First-principles data

Q: What does HSE06 ΔSCF on r2SCAN geometries give for a nearest-neighbor Sr_Hf–Sc_Hf pair in HfZrO4 in Pc, monoclinic (polar orthorhombic phase, Hf and Zr in alternate (001) planes, charge -1, atom: Sc with 8 O at 2.00 to 2.71 Å, part of the defect) (remark: such values missed their lab check, which had only other elements)?
A: The Sc 2p core-level binding energy shift relative to substitutional Sc on the Hf site in charge state -1 is 0.02 eV.

Q: What does HSE06 ΔSCF on r2SCAN geometries give for a nearest-neighbor v_O–Sc_Ce pair in ceria (CeO2) in Fm-3m, cubic (charge +1, atom: Sc with 7 O at 2.12 to 2.27 Å, part of the defect) (remark: such values missed their lab check, which had only other elements)?
A: The Sc 2p core-level binding energy shift relative to substitutional Sc on the Ce site in charge state -1 is -0.26 eV.

Task: estimate the PBEsol ΔSCF on r2SCAN geometries result for a nearest-neighbor v_C–Sc_Si pair in 4H-SiC (4H polytype, charge -1, on the C site with 4 Si at 1.88 to 1.90 Å and the Si site with 4 C at 1.88 to 1.89 Å, atom: Sc with 4 C at 2.15 to 2.90 Å and 1 Si at 2.70 Å, part of the defect) (remark: such values missed their lab check, which had only other elements; the ground state's spin is unsure).
Answer: Sc 2p core-level binding energy shift relative to substitutional Sc on the Si site in charge state -1 0.06 eV

Task: estimate the r2SCAN ΔSCF result for a nearest-neighbor Sc_Hf–S_O pair in monoclinic HfO2 in P2_1/c, monoclinic (charge +3, on the O site with 3 Hf at 2.04 to 2.14 Å, atom: Sc with 6 O at 2.02 to 2.39 Å and 1 S at 2.48 Å, part of the defect) (remark: such values missed their lab check, which had only other elements).
Answer: Sc 2p core-level binding energy shift relative to substitutional Sc on the Hf site in charge state -1 0.53 eV, Sc 2p BE shift due to initial-state effects, relative to the Sc-on-Hf defect at q = -1 0.74 eV and core-hole screening contribution to the Sc 2p binding-energy shift with respect to substitutional Sc_Hf with charge -1 -0.21 eV